Crystal  Space group  Case  Method  Remark  Result
TaNb$_4$TiC$_6$  P1, #1  V$_{Nb}^{0}$ defect (site 4 of 4), 36-atom cell, chemical potentials of the pure elements  PBEsol  doubtful: it relaxed to a cell whose proportions differ from the given one's by over 8%  ΔE$_f$ 5.37 eV
SnSi$_3$CGe$_3$  Amm2, #38  -  HSE12s  -  DOS within ~0.4 eV of E$_F$ 0.215 states/eV per atom